Computed values

| compound | symmetry | system | theory | remark | result |
|---|---|---|---|---|---|
| HgCdSSe | Pmm2 | - | PET-OMat-S (machine-learned potential) | - | bulk modulus 47 GPa |
| Cu2 Pt1 | I4/mmm | - | TPSS | - | density of states within about 0.2 eV of the Fermi level 0.376 states/eV per atom; mean Fermi velocity 7.858 10⁵ m/s |
| Fe2 Mn1 Pd1 | P3m1 | - | DFT-PBEsol | not the ground state; doubtful | magnetic moment 0.49 μB/atom |
| Ag3AuIn4N4I4 | C2 | +2.4% uniaxial strain along [010] | DFT-PBE | - | lattice constant a 7.734 Å; lattice constant b 13.31 Å; lattice constant c 7.915 Å; density 6.293 g/cm³; mean distance to the nearest neighbour 2.338 Å; shortest distance from Au to its first shell of neighbours 2.096 Å |
| Ta2 W3 | Fmmm | - | RPBE | - | density of states within about 0.2 eV of the Fermi level 0.567 states/eV per atom |
| fluorite-type CoSi2 | Fm-3m | -0.75% biaxial strain in the (001) plane | GFN1-xTB (tight binding) | - | energy relative to the unstrained cell 0.660 meV/atom; mean in-plane stress, positive in tension -1.096 GPa |
| WTiO4 | Cmmm | -2% biaxial strain in the (010) plane | DFT-PBEsol | doubtful: it includes the strain energy of another functional's geometry | energy relative to the unstrained cell 4.282 meV/atom |
| Cd2 Te3 Zn1 | Imm2 | - | bond-order (force field) | - | volume 31.7 Å³/atom |
| Mn1 Na2 Sn1 Te4 | Cm | +1.8% shear strain between [010] and [100] | MACE-MPA-0 (machine-learned potential) | - | energy relative to the unstrained cell 0.192 meV/atom; shear stress 0.113 GPa |
| Bi1 Cr1 Mo1 Sb3 | Pm | +1.2% uniaxial strain along [100] | MACE-MPA-0 (machine-learned potential) | - | energy relative to the unstrained cell 0.822 meV/atom; uniaxial stress, positive in tension 0.926 GPa |
| Pt1 Se4 Zr1 | P2/m | - | PBE+D3(BJ) | - | lowest optical phonon at the zone centre (negative if imaginary) -114.7 cm⁻¹ |
| Ba1 Pb1 Se6 V2 | P-6m2 | - | DFT-PBE | - | density of states within about 0.2 eV of the Fermi level 0.784 states/eV per atom; spin polarisation near the Fermi level 72.86 %; largest spin moment on one atom 1.077 μB |
| Hf1 N3 Ti1 W1 | Imm2 | - | PET-OMat-S (machine-learned potential) | - | formation energy -1.19 eV/atom |
| SnSiO4 | P2 | +1% biaxial strain in the (001) plane | DFT-PBEsol | - | energy relative to the unstrained cell 0.151 meV/atom; mean in-plane stress, positive in tension 0.478 GPa |
| Co1 La1 O3 | Imma | -4.5% biaxial strain in the (010) plane, other dimensions held | DFT-PBEsol | - | density of states within about 0.2 eV of the Fermi level 0.478 states/eV per atom; spin polarisation near the Fermi level -17.43 %; largest spin moment on one atom 0.240 μB; energy relative to the unstrained cell 67.93 meV/atom; mean in-plane stress, positive in tension -25.61 GPa |
| Ag1 Lu1 S2 | R-3m | on the lattice of KLuS2 | DFT-PBEsol | - | calculated band gap 1.15 eV |